Within PBE+D3(BJ), As$_{2}$S$_{3}$ in C2/m, #12 is found to have a mean distance from the S site to its first shell of neighbours of 2.570 Å. TaVS$_{5}$ in P2/m, #10 was studied in PBEsol, where its mean distance from the S site to its first shell of neighbours equals 2.371 Å. Within PBE, BiSbS$_{3}$ in C2, #5 is found to have a mean distance from the S site to its first shell of neighbours of 2.656 Å.